First-principles data

Task: estimate the r2SCAN+rVV10 result for monoclinic SrPb5Br12 (space group C2/m, monoclinic).
Answer: hole density-of-states effective mass 3.0 m₀, NV (300 K) 1.3e+20 per cm³ and ΔE(VB1–VB2) 0.05 eV

Q: What does r2SCAN+U+rVV10 give for triclinic CoSb2O3Br2 (space group P-1, triclinic)?
A: The hole density-of-states effective mass is 3.2 m₀, the NV (300 K) is 1.5e+20 per cm³ and the ΔE to next VB (same spin) is 0.00 eV.

Q: What does r2SCAN+rVV10 give for Fe4Te3Se (space group Cmm2)?
A: The hole density-of-states effective mass is 1.5 m₀, the NV (300 K) is 4.8e+19 per cm³ and the ΔE to next VB (same spin) is 0.20 eV.

Q: What does r2SCAN+rVV10 give for triclinic C17H11LaO11 (space group P-1, triclinic)?
A: The hole density-of-states effective mass is 11 m₀, the NV (300 K) is 8.9e+20 per cm³ and the ΔE(VB1–VB2) is 0.00 eV.